{"formula": "Ga3AlP2As2", "sg": "P3m1", "case": "+1.6% uniaxial strain along [1-100]", "xc": "optB88-vdW", "E(ε) − E(0) [meV per atom]": 1.997, "uniaxial stress (tension positive) [GPa]": 1.876}
{"formula": "rhombohedral Na2TiTeO6", "sg": "R3, rhombohedral", "case": "-0.8% biaxial strain in the (0001) plane", "xc": "DFT (PBEsol)", "E(ε) − E(0) [meV per atom]": 1.422, "mean in-plane stress σ∥ (positive = tensile) [GPa]": -2.299}
{"formula": "HfS", "sg": "I41md", "case": "-2% biaxial strain in the (001) plane", "xc": "BEEF-vdW", "E(ε) − E(0) [meV per atom]": 13.89, "mean in-plane stress σ∥ (positive = tensile) [GPa]": -6.503}
{"formula": "rhombohedral Pb2CdSnTe4", "sg": "R3m, rhombohedral", "case": "-1% uniaxial strain along [0001]", "xc": "SevenNet-l3i5 (machine-learned potential)", "E(ε) − E(0) [meV per atom]": 0.369, "uniaxial stress (tension positive) [GPa]": -0.356}
{"formula": "monoclinic SnGeSe4", "sg": "C2/m, monoclinic", "case": "-0.75% biaxial strain in the (100) plane", "xc": "optB88-vdW", "E(ε) − E(0) [meV per atom]": 0.880, "mean in-plane stress σ∥ (positive = tensile) [GPa]": -0.781}
{"formula": "PdSiS3", "sg": "C2/m", "case": "-2.25% uniaxial strain along [010], other dimensions held", "xc": "r²SCAN+rVV10", "E(ε) − E(0) [meV per atom]": 5.276, "uniaxial stress (tension positive) [GPa]": -3.668}
{"formula": "CsCl-type RhIn", "sg": "Pm-3m, cubic", "case": "-3% biaxial strain in the (001) plane", "xc": "SevenNet-0 (machine-learned potential)", "E(ε) − E(0) [meV per atom]": 9.576, "mean in-plane stress σ∥ (positive = tensile) [GPa]": -2.926}
{"formula": "monoclinic PbBiO2F", "sg": "P2_1/m, monoclinic", "case": "-1.5% uniaxial strain along [001]", "xc": "DFT (PBEsol)", "E(ε) − E(0) [meV per atom]": 0.530, "uniaxial stress (tension positive) [GPa]": -0.627}
{"formula": "trigonal Cs2Y2S3Te", "sg": "P3m1, trigonal", "case": "-4.5% biaxial strain in the (0001) plane", "xc": "DFT (PBEsol)", "E(ε) − E(0) [meV per atom]": 33.78, "mean in-plane stress σ∥ (positive = tensile) [GPa]": -4.264}
{"formula": "2-MnP4", "sg": "P-1", "case": "+1% biaxial strain in the (010) plane", "xc": "MACE-MPA-0+D3(BJ) (machine-learned potential)", "E(ε) − E(0) [meV per atom]": 3.388, "mean in-plane stress σ∥ (positive = tensile) [GPa]": 3.876}
{"formula": "monoclinic Y2TeSeF2", "sg": "C2/m, monoclinic", "case": "+1% biaxial strain in the (010) plane, other dimensions held", "xc": "DFT-LDA", "E(ε) − E(0) [meV per atom]": 2.337, "mean in-plane stress σ∥ (positive = tensile) [GPa]": 1.704}
{"formula": "monoclinic PbN3Cl", "sg": "P2_1/m, monoclinic", "case": "+2.4% uniaxial strain along [001], other dimensions held", "xc": "DFT (PBEsol)", "E(ε) − E(0) [meV per atom]": 1.632, "uniaxial stress (tension positive) [GPa]": 1.236}
{"formula": "triclinic BeAg2GeTe3Se", "sg": "P1, triclinic", "case": "+3% biaxial strain in the (001) plane, other dimensions held", "xc": "r2SCAN meta-GGA", "E(ε) − E(0) [meV per atom]": 15.58, "mean in-plane stress σ∥ (positive = tensile) [GPa]": 2.845}
{"formula": "orthorhombic HfTiNb8", "sg": "Cmmm, orthorhombic", "case": "+3% biaxial strain in the (010) plane", "xc": "OFR2", "remark": "doubtful", "E(ε) − E(0) [meV per atom]": 7.979}
{"formula": "trigonal MgCd2O3", "sg": "P-3m1, trigonal", "case": "+0.75% biaxial strain in the (0001) plane", "xc": "r2SCAN meta-GGA", "E(ε) − E(0) [meV per atom]": 0.942, "mean in-plane stress σ∥ (positive = tensile) [GPa]": 1.878}
{"formula": "Mg2Si2PSbAs2", "sg": "C2", "case": "-1.5% biaxial strain in the (001) plane", "xc": "vdW-DF3-opt1", "E(ε) − E(0) [meV per atom]": 3.729, "mean in-plane stress σ∥ (positive = tensile) [GPa]": -1.569}
{"formula": "monoclinic Cu2CdGeSe3Te", "sg": "Cm, monoclinic", "case": "+1% uniaxial strain along [010]", "xc": "MACE-MPA-0 (machine-learned potential)", "E(ε) − E(0) [meV per atom]": 0.392, "uniaxial stress (tension positive) [GPa]": 0.496}
{"formula": "tetragonal InBN2", "sg": "P-4m2, tetragonal", "case": "+1.5% uniaxial strain along [001]", "xc": "MS2", "E(ε) − E(0) [meV per atom]": 2.373, "uniaxial stress (tension positive) [GPa]": 5.191}
{"formula": "trigonal ZnSe", "sg": "P3m1, trigonal", "case": "+2% biaxial strain in the (0001) plane", "xc": "vdW-DF-cx", "E(ε) − E(0) [meV per atom]": 6.378, "mean in-plane stress σ∥ (positive = tensile) [GPa]": 2.193}
{"formula": "Co2SbAsS2", "sg": "P21", "case": "+2% uniaxial strain along [001]", "xc": "MS1", "E(ε) − E(0) [meV per atom]": 5.078, "uniaxial stress (tension positive) [GPa]": 5.279}
{"formula": "orthorhombic InGa2AlAs4", "sg": "Pmm2, orthorhombic", "case": "+1.6% biaxial strain in the (001) plane", "xc": "PET-OMAD-S (machine-learned potential)", "E(ε) − E(0) [meV per atom]": 3.240, "mean in-plane stress σ∥ (positive = tensile) [GPa]": 1.339}
{"formula": "monoclinic In2BNP2", "sg": "Cm, monoclinic", "case": "-1.5% uniaxial strain along [001]", "xc": "MACE-MPA-0 (machine-learned potential)", "E(ε) − E(0) [meV per atom]": 0.560, "uniaxial stress (tension positive) [GPa]": -0.671}
{"formula": "orthorhombic BrCl", "sg": "Cmcm, orthorhombic", "case": "-0.5% biaxial strain in the (100) plane", "xc": "rVV10", "remark": "doubtful: it relaxed to a cell whose proportions differ from the given one's by over 8%", "E(ε) − E(0) [meV per atom]": 0.232, "mean in-plane stress σ∥ (positive = tensile) [GPa]": -0.236}
{"formula": "tetragonal InO", "sg": "I4/mmm, tetragonal", "case": "-1% biaxial strain in the (001) plane", "xc": "r2SCAN meta-GGA", "E(ε) − E(0) [meV per atom]": 2.464, "mean in-plane stress σ∥ (positive = tensile) [GPa]": -1.942}
{"formula": "rhombohedral SrLa2SnO6", "sg": "R-3, rhombohedral", "case": "-1.5% uniaxial strain along [11-20]", "xc": "r2SCAN meta-GGA", "E(ε) − E(0) [meV per atom]": 1.615, "uniaxial stress (tension positive) [GPa]": -2.168}
{"formula": "AgCuHgGeSe4", "sg": "I-4", "case": "+1% biaxial strain in the (100) plane", "xc": "N12", "E(ε) − E(0) [meV per atom]": 0.710, "mean in-plane stress σ∥ (positive = tensile) [GPa]": 0.542}
{"formula": "monoclinic Zn4SSeTe2", "sg": "Cm, monoclinic", "case": "+3% uniaxial strain along [010], other dimensions held", "xc": "PET-OMat-S (machine-learned potential)", "E(ε) − E(0) [meV per atom]": 5.854, "uniaxial stress (tension positive) [GPa]": 2.363}
{"formula": "BeCdSe2", "sg": "P-4m2", "case": "+1% biaxial strain in the (001) plane, other dimensions held", "xc": "WC", "E(ε) − E(0) [meV per atom]": 1.746, "mean in-plane stress σ∥ (positive = tensile) [GPa]": 1.280}
{"formula": "tetragonal CdHg2ZnTe4", "sg": "P-4m2, tetragonal", "case": "+1% biaxial strain in the (110) plane", "xc": "r²SCAN+rVV10+SOC", "E(ε) − E(0) [meV per atom]": 0.886, "mean in-plane stress σ∥ (positive = tensile) [GPa]": 0.427}
{"formula": "trigonal GaSnSe3", "sg": "P-31m, trigonal", "case": "+1.5% biaxial strain in the (0001) plane", "xc": "r²SCAN+D3(BJ)", "E(ε) − E(0) [meV per atom]": 5.002, "mean in-plane stress σ∥ (positive = tensile) [GPa]": 1.982}
{"formula": "wurtz-kesterite Ag2ZnSiS4", "case": "-1.5% biaxial strain in the (010) plane", "xc": "r²SCAN+D3(BJ)-ATM", "E(ε) − E(0) [meV per atom]": 2.728, "mean in-plane stress σ∥ (positive = tensile) [GPa]": -1.402}
{"formula": "Ba4N2HBr", "sg": "R-3m", "case": "+1.5% biaxial strain in the (0001) plane", "xc": "PET-OMat-S (machine-learned potential)", "E(ε) − E(0) [meV per atom]": 2.638, "mean in-plane stress σ∥ (positive = tensile) [GPa]": 1.028}